Crystal, System, Method, Remark, Result
AbBcA BaCcB → AbBcA CbAaC sliding pathway of bilayer α-In₂Se₃ with its four-coordinate sides on the outside, "0.5 GPa out-of-plane compression, bottom-to-top site notation, anions capitalized", rev-vdW-DF2, "not checked against measurements; a layer's own planes slip at some shifts, so it may keep its form only by symmetry", "lattice constant (fixed at the monolayer value) 4.057 angstrom; Δ(V_vac,top − V_vac,bottom) -75.8 mV; magnitude of ΔP_2D/2 on switching (out-of-plane dipole per unit area) 0.336 pC/m"
5-layer stack of WSe2 in AbA CaC AbA CaC AcA stacking, "stacking listed bottom to top, anions in uppercase", DFT-LDA, not checked against measurements, lattice constant (fixed at the monolayer value) 3.252 angstrom; ΔV (top vacuum − bottom vacuum) 66.4 mV; out-of-plane 2D polarization (positive upward) 0.588 pC/m
a 5-layer stack of BN in Ab Ca Ac Ba Ab stacking, "sites lettered from the bottom, anions in capitals", DFT-LDA, not checked against measurements, lattice constant (fixed at the monolayer value) 2.489 angstrom; ΔV (top vacuum − bottom vacuum) -301.7 mV; out-of-plane 2D polarization (positive upward) -2.671 pC/m
bilayer HfS₂ in antiparallel alignment as it slides from the AbC AcB to the AbC BaC configuration, "anion sites in capitals, lowest plane first, at a biaxial strain of -2%", r2SCAN+rVV10, not checked against measurements, "lattice constant set equal to that of the correspondingly strained monolayer 3.555 angstrom; Δ(V_vac,top − V_vac,bottom) -97.1 mV; magnitude of ΔP_2D/2 on switching (out-of-plane dipole per unit area) 0.430 pC/m; interlayer adhesion energy 17.06 meV Å⁻²; interlayer sliding barrier 11.32 meV per unit cell; areal sliding energy barrier 1.034 meV Å⁻²"
bilayer of H-WSTe (S-W-Te from the bottom) on MoSe2 sliding from AbA BaB to AbA CbC stacking, "anion positions in capital letters, lowest plane first, strained to remove the lattice mismatch", DFT-LDA, not checked against measurements, "a 3.272 angstrom; Δ(V_vac,top − V_vac,bottom) -43.0 mV; magnitude of ΔP_2D/2 on switching (out-of-plane dipole per unit area) 0.190 pC/m; barrier to in-plane interlayer translation out of AbA BaB stacking 26.01 meV per unit cell; interlayer slip barrier per unit area from the AbA BaB-stacked structure 2.806 meV Å⁻²; interlayer sliding barrier starting from AbA CbC stacking 8.27 meV per unit cell"
a 5-layer stack of WS2 in AbA CaC BcB AbA BaB stacking, "sites lettered from the bottom, anions in capitals", rev-vdW-DF2, not checked against measurements, lattice constant (fixed at the monolayer value) 3.170 angstrom; interlayer binding energy per interface 22.63 meV Å⁻²; ΔV (top vacuum − bottom vacuum) 183.4 mV; out-of-plane 2D polarization (positive upward) 1.624 pC/m
stack of two identically oriented MoS₂ monolayers gliding from the AbA BcB to the AbA CaC arrangement, "1 GPa out-of-plane compression, bottom-to-top site notation, anions capitalized", rev-vdW-DF2, not checked against measurements, "lattice constant (fixed at the monolayer value) 3.163 angstrom; Δ(V_vac,top − V_vac,bottom) 155.6 mV; magnitude of ΔP_2D/2 on switching (out-of-plane dipole per unit area) 0.689 pC/m; monolayer C11^2D 137.9 N/m; monolayer C12^2D 32.2 N/m"
"MoSe₂ multilayer with 3 layers ordered AbA, BaB, AbA from bottom to top", "stacking listed bottom to top, anions in uppercase", optB86b-vdW, not checked against measurements, lattice constant (fixed at the monolayer value) 3.291 angstrom; interlayer binding energy per interface 25.32 meV Å⁻²; ΔV (top vacuum − bottom vacuum) 0.0 mV; out-of-plane 2D polarization (positive upward) 0.000 pC/m
monolayer SnS₂ sliding on monolayer HfS₂ from the antiparallel AbC AcB to the antiparallel AbC BaC configuration, "anion positions in capital letters, lowest plane first, strained to remove the lattice mismatch", DFT-LDA, not checked against measurements, "a 3.591 angstrom; Δ(V_vac,top − V_vac,bottom) -92.8 mV; magnitude of ΔP_2D/2 on switching (out-of-plane dipole per unit area) 0.411 pC/m; sliding barrier (out of AbC AcB stacking) 23.69 meV per unit cell; sliding barrier per area (out of AbC AcB stacking) 2.121 meV/Å²; sliding barrier (out of AbC BaC stacking) 6.11 meV per unit cell"
WSe₂-MoSe₂-WSe₂ sandwich structure with AbA-BaB-AbA stacking order, "anion positions in capital letters, lowest plane first, strained to remove the lattice mismatch", r2SCAN+rVV10, not checked against measurements, a 3.303 angstrom; WSe₂ layer biaxial strain -0.01 %; MoSe₂ layer biaxial strain 0.02 %; interlayer binding energy per interface 22.19 meV Å⁻²; ΔV (top vacuum − bottom vacuum) 0.0 mV; out-of-plane 2D polarization (positive upward) 0.000 pC/m
an antiparallel bilayer of PtSe2 sliding from AbC AcB to AbC BaC stacking, "under a vertical pressure of 4 GPa, sites lettered from the bottom, anions in capitals", rev-vdW-DF2, not checked against measurements, "lattice constant (fixed at the monolayer value) 3.713 angstrom; Δ(V_vac,top − V_vac,bottom) -242.5 mV; magnitude of ΔP_2D/2 on switching (out-of-plane dipole per unit area) 1.074 pC/m; monolayer C11^2D 71.7 N/m; monolayer C12^2D 19.9 N/m"
a 3-layer stack of H-MoTe2 in AbA CaC AbA stacking, "sites lettered from the bottom, anions in capitals", r2SCAN+rVV10, -, lattice constant (fixed at the monolayer value) 3.536 angstrom
R-type (parallel) bilayer InSe sliding from the AbbA BccB state to the AbbA CaaC state, "anion sites in capitals, lowest plane first, at a biaxial strain of +4%", DFT-LDA, not checked against measurements, "lattice constant set equal to that of the correspondingly strained monolayer 4.109 angstrom; Δ(V_vac,top − V_vac,bottom) -50.7 mV; magnitude of ΔP_2D/2 on switching (out-of-plane dipole per unit area) 0.224 pC/m; interlayer sliding barrier 30.15 meV per unit cell; areal sliding energy barrier 2.062 meV Å⁻²; ideal interlayer shear strength 447 MPa"
AbA-BcB-CbC-stacked WS₂/MoS₂/WS₂ heterotrilayer (bottom layer first), "anion positions in capital letters, lowest plane first, strained to remove the lattice mismatch", r2SCAN+rVV10, not checked against measurements, a 3.173 angstrom; WS₂ layer biaxial strain -0.02 %; MoS₂ layer biaxial strain 0.05 %; interlayer binding energy per interface 22.21 meV Å⁻²; ΔV (top vacuum − bottom vacuum) -55.6 mV; out-of-plane 2D polarization (positive upward) -0.492 pC/m
3-layer stack of MoSi2N4 in AbBcBbA BcCaCcB CbBaBbC stacking, "stacking listed bottom to top, anions in uppercase", optB86b-vdW, not checked against measurements, lattice constant (fixed at the monolayer value) 2.903 angstrom; interlayer binding energy per interface 28.12 meV Å⁻²; ΔV (top vacuum − bottom vacuum) 137.5 mV; out-of-plane 2D polarization (positive upward) 1.217 pC/m
4-layer stack of WSi2N4 in AbBcBbA BcCaCcB AbBcBbA BcCaCcB stacking, "stacking listed bottom to top, anions in uppercase", optB86b-vdW, not checked against measurements, lattice constant (fixed at the monolayer value) 2.908 angstrom; interlayer binding energy per interface 27.57 meV Å⁻²; ΔV (top vacuum − bottom vacuum) 142.0 mV; out-of-plane 2D polarization (positive upward) 1.257 pC/m